compound, space group, system, functional, remark, result
Hf2V2S3Se5, -, 2D sheet, PBEsol, -, DOS within ~0.2 eV of EF 0.344 states/eV per atom; spin polarization P close to the Fermi level 22.30 %; maximum site-projected spin moment 0.925 Bohr magnetons
La2NiAlO6, P4/mmm, -, PBEsol, -, DOS within ~0.2 eV of EF 0.190 states/eV per atom
Pd3Ru2PtSi3, Amm2, "(001) biaxial strain, ε∥ = +2%, ε⊥ = 0", LAK, -, DOS within ~0.2 eV of EF 0.509 states/eV per atom
CsCl-type RuSi, -, [001]–[110] shear strain: +2.4%, PBE, doubtful, DOS within ~0.2 eV of EF 0.135 states/eV per atom
Ni2PdIn3, Cmmm, -, r²SCAN, -, DOS within ~0.2 eV of EF 0.469 states/eV per atom
FePtLiNi, Pmmm, -, PBE, -, DOS within ~0.2 eV of EF 0.711 states/eV per atom; average vF 3.459 10⁵ m/s; spin polarization P close to the Fermi level -61.67 %; maximum site-projected spin moment 3.012 Bohr magnetons
SrZrFe4, F-43m, without spin polarization, PBEsol, -, DOS within ~0.2 eV of EF 2.286 states/eV per atom
romarchite (SnO), -, -, revTPSS, -, DOS within ~0.2 eV of EF 0.053 states/eV per atom
LaAg2, P6/mmm, -, r²SCAN+D3(BJ), -, DOS within ~0.2 eV of EF 0.831 states/eV per atom; average vF 4.443 10⁵ m/s
V3BiSb, R-3m, -, PBEsol, -, DOS within ~0.2 eV of EF 1.083 states/eV per atom
Si4CSn3, Pm, "+2.4% strain along the [100] axis, no transverse cell relaxation", PBEsol, -, DOS within ~0.2 eV of EF 0.214 states/eV per atom; energy relative to the unstrained structure 3.946 meV atom⁻¹; longitudinal stress in uniaxial tension (+) or compression (−) 2.561 GPa
L12 Fe3Ni, Pm-3m, "(111) biaxial strain, ε∥ = -3.6%, ε⊥ = 0", PBE, -, DOS within ~0.2 eV of EF 1.470 states/eV per atom; spin polarization P close to the Fermi level 33.55 %; maximum site-projected spin moment 1.503 Bohr magnetons